Calculated properties

formula & system & method & length of the shortest antimony–oxygen bond [angstrom] & longest Sb–O bond [angstrom] & vertical distance above the highest heavy atom of the adsorbate-free surface [angstrom] \\
\hline
α-cristobalite SiO2(101) slab with single (Q3) silanols at a coverage of 4.9 nm⁻² & Sb atom (in a molecule with no bond to the surface; bonded to 3 O) of intact adsorbed Sb(OEt)3, surface coverage 0.61 nm⁻² & r2SCAN+rVV10 & 1.95 & 1.99 & 1.1 \\